Ho5In3 (space group I4/mcm) was studied in anisotropic Eliashberg theory in r2SCAN, where its anisotropic Eliashberg Tc (r2SCAN) equals 0.8 K.